Simulation summary

GaAs (space group No. 216), V_Ga at the As core of the vacancy-type Frank partial, 1/3⟨111⟩ partial dislocation, line along ⟨110⟩, fault in the (111) plane, core configuration of lowest energy found, periodic images of the defect 16.0 Å apart along the line / r2SCAN (remark: not checked against measurements) / ε(+1/-1) − E<sub>VBM</sub> in the bulk 0.19 eV / ε(-1/-2) − E<sub>VBM</sub> in the bulk 0.30 eV / ε(-2/-3) − E<sub>VBM</sub> in the bulk 0.53 eV